Calculated properties

DD-RSH-CAM run on HfZrO4 (P21), Au_Hf, alloy with ordered site occupancies finished: minimum Au–O interatomic distance in charge state +1 = 1.96 Å, off-center displacement of Au (charge state +1) = 0.33 Å, minimum Au–O interatomic distance in charge state 0 = 1.99 Å, off-center displacement of Au (charge state 0) = 0.28 Å, minimum Au–O interatomic distance in charge state -1 = 1.98 Å, off-center displacement of Au (charge state -1) = 0.25 Å
r2SCAN meta-GGA run on orthorhombic PbZrO3, Au_i finished: minimum Au–O interatomic distance in charge state +3 = 2.01 Å, minimum Au–O interatomic distance in charge state +1 = 2.06 Å, minimum Au–O interatomic distance in charge state -1 = 2.61 Å
DD-RSH-CAM run on alpha-quartz GeO2 (P3121), Au_Ge finished: minimum Au–O interatomic distance in charge state 0 = 1.92 Å, off-center displacement of Au (charge state 0) = 0.20 Å, minimum Au–O interatomic distance in charge state -1 = 1.96 Å, off-center displacement of Au (charge state -1) = 0.12 Å, minimum Au–O interatomic distance in charge state -2 = 1.96 Å, off-center displacement of Au (charge state -2) = 0.95 Å
DD-RSH-CAM run on rhombohedral BaTiO3, Au_Ti finished: minimum Au–O interatomic distance in charge state -3 = 2.25 Å, off-center displacement of Au (charge state -3) = 0.01 Å